Al4Ga3As7 (space group R3m, #160), R3m configuration, 29% heteroatomic pairs
functional: PBE
calculated band gap: 0.8 eV

YSc2InN4 (space group I-4m2, #119), (001) biaxial strain, ε = -1%
functional: PET-OMAD-S+D3(BJ) (machine-learned potential)
volume: 12 Å³/atom